Compound; Space group; Theory; Result
SrGaGe; P3m1; r2SCAN; "unscreened Drude plasma energy 3.93 eV; lowest principal unscreened plasma frequency 3.78 eV; energy of the lowest-lying plasmon 12.74 eV; onset of interband transitions 0.42 eV; fraction of incident sunlight absorbed by an opaque specimen 57 %; fraction of daylight transmitted by a 10-nm-thick film 26 %"
Ni4 Sb1 Zn1; C2/m; r2SCAN; "unscreened Drude plasma energy 5.17 eV; lowest principal unscreened plasma frequency 4.50 eV; energy of the lowest-lying plasmon 16.84 eV; −ε′/ε″ (633 nm) 0.46; fraction of incident sunlight absorbed by an opaque specimen 39 %; fraction of daylight transmitted by a 10-nm-thick film 38 %"
Al1 Cu1 Mg1 Pd1; F-43m; r2SCAN; "unscreened Drude plasma energy 8.26 eV; energy of the lowest-lying plasmon 2.32 eV; spectral width of the transmission window above the plasmon 0.00 eV; −ε′/ε″ (633 nm) 2.2; fraction of incident sunlight absorbed by an opaque specimen 24 %; fraction of daylight transmitted by a 10-nm-thick film 60 %"
Cu1 Pt1 Y2; Pmn21; r2SCAN; "unscreened Drude plasma energy 3.43 eV; lowest principal unscreened plasma frequency 3.05 eV; energy of the lowest-lying plasmon 12.60 eV; −ε′/ε″ (633 nm) 0.46; fraction of incident sunlight absorbed by an opaque specimen 41 %; fraction of daylight transmitted by a 10-nm-thick film 39 %"